Calculated properties

| Crystal | System | Theory | Remark | Result |
|---|---|---|---|---|
| a Ge dangling bond (backed by three Ge) near the interface of SiO2 on Ge(001) | 0.7 Å into the Ge from interface 1, total charge 0, reaction: Ge• + NH3 → Ge-NH2 + H | r2SCAN + transition-state theory with a kT/h prefactor | one path at one site in one model; the released atom ends up bonded, not free; the bonds that change differ from those named; the end differs between HSE06 and r2SCAN; not checked against measurements | log10(k_rev/s⁻¹) with zero-point energy correction at 125 °C 2.9; log10(k_rev/s⁻¹) with zero-point energy correction at 400 °C 7.2 |
| gaseous BMe(NH2)2 | name: diamino(methyl)borane | binary-encounter-Bethe (BEB) theory on G0W0 levels//ωB97X-D3(BJ) | not checked against measurements | E(σ_max) for electron-impact ionization 74 eV |
| one Sr atom on free-standing monolayer GaSe with one Se vacancy in the upper face | - | RPBE on r2SCAN+rVV10 geometries | the same calculation in r2SCAN+rVV10 missed its lab check | adsorption energy at the most stable site, relative to the isolated atom (positive = bound) 2.09 eV; energy at the top of the pass-through barrier, relative to the atom far from the sheet -0.84 eV; energy change from an adatom on the pristine sheet to the most stable site -1.14 eV; transition-state energy for passing through the sheet, relative to an adatom on the pristine sheet 0.10 eV |
| α-cristobalite SiO2 (101) slab, OCH3 coverage 4.9 nm⁻² | etch step (*O)3Si(OCH3) + HF(g) + H2O(g) → (*O)3SiF + CH3OH(g) + H2O(g) (HF replacing OCH3, with H2O as the proton's relay), simulation box with 1.63 nm² in-plane area | HSE06-D3(BJ)//r2SCAN+rVV10 | not checked against measurements | energy change on co-adsorbing the two unreacted molecules (negative means bound) -1.10 eV; E(separated products) − E(separated reactants) -0.13 eV; reaction energy from separated reactants to separated products at the most favorable site found -0.25 eV; reaction energy before product desorption (relative to isolated reactants) -0.24 eV; energy to remove the two co-adsorbed product molecules to the gas phase 0.11 eV |
| gallium(III) nitride (GaN) | (F_N + Cd_Ga) complex, charge 0, spin 1/2, about C1 symmetry, nucleus: N with 4 Ga at 1.93 to 1.95 Å, 1.94 Å from the atom with the most spin, the higher in isotropic coupling's size of 2 such | r2SCAN on HSE06 geometries | this charge is never the stable one; in a test radical the isotropic part was over 25% off the all-electron value | isotropic part of the nitrogen-14 hyperfine tensor 37.2 MHz; ¹⁴N anisotropic hyperfine constant b (A∥ = a + 2b) 3.49 MHz |
| rhombohedral perovskite LAO | (N_O + N_O) complex, C1-symmetric defect with net charge +2 | PBEsol at r2SCAN's lattice | - | d(N–N) at the defect 1.285 Å |
| aqueous conversion of [Ce(C4H5O6)(H2O)6]²⁺ (square antiprismatic, doublet, ligand bound by 1 alcohol OH and 1 carboxyl O, protonated at alcohol O, carboxyl O and coordinated alcohol O) to [Ce(C4H5O6)(H2O)8]²⁺ (tricapped trigonal prismatic, doublet, ligand bound by 1 carboxyl O, protonated at alcohol O ×2 and carboxyl O) | balanced by liquid water; ligand, in any protonation state: L-tartrate | PBE0-D3(BJ)/SMD//B3LYP-D4 with no outer waters | not checked against measurements | standard ΔG at 25 °C 14.2 kJ mol⁻¹ |
| short-circuited CoSi2(001)/Hf0.5Zr0.5O2(001)/CoSi2(001) capacitor with a ferroelectric Pca2_1 film and Si-terminated electrodes | abrupt-interface monodomain model, ordered alloy, film thickness of 12 cation sheets, CoSi2 in the fluorite structure epitaxially strained to the film, P vs. cubic fluorite | r2SCAN+rVV10 | this method missed its lab check; the electrode is strained by up to 5.1%; includes any change in the interface's bonding | Δφ_Bn on switching P from pointing toward the electrode to pointing away from it -0.01 eV; λ_eff of the electrode/film interface -0.001 Å |
| amorphous InGaZnO4 (cooled at 3 K/ps) | Ga atom (with a share of the trapped electrons; neighbours O at 1.83, 1.84 and 1.93 Å; nearest metal Ga at 2.35 Å; 1.66 Å from the defect) at an O vacancy holding one H (charge -1; as H on metal; the missing O was bonded to 3 Ga; nearest metals Ga at 1.7 Å, Ga at 2.0 Å, Ga at 2.2 Å, Ga at 3.0 Å and Zn at 3.3 Å) | r²SCAN | such values missed their lab check; a learned potential made the glass; metals trap two of the electrons, and in HSE06 such forms are almost never as stable as charge +1 | ⁷¹Ga NMR quadrupolar coupling parameter C_Q 18.5 MHz; quadrupolar asymmetry 0.70 |
| gaseous Cr(CO)4(NCMe) | name: (acetonitrile)tetracarbonylchromium | ωB97M-V//ωB97X-D3(BJ) | - | anion energy change on relaxation from the neutral geometry (with rearrangement) -0.36 eV |
| (110) facet of ZnF2 | ligand transfer F* + AlCl(CH3)2 → Cl* + AlF(CH3)2, which hands Cl to a top Zn atom (originally bonded to 5 F; already with 1 Cl in place of as many F), periodic surface cell, 1.65 nm² in area | r2SCAN+rVV10 | not checked against measurements; other bonds change too; the product has a lower form | E_rxn, isolated reactants to isolated products 0.42 eV; energy change on desorption of the gaseous product 2.34 eV |
| zircon-type ZrSiO4 | (F_O + Al_Si) complex, Q = -1, S = 1/2, point group ~Cs | DD-PBE0 on HSE06 geometries | - | net spin magnetization summed over all Al sites 0.00 electrons; net spin magnetization summed over all F sites 0.04 electrons; net spin magnetization summed over all O sites 0.18 electrons; net spin magnetization summed over all Si sites 0.02 electrons; net spin magnetization summed over all Zr sites 0.76 electrons |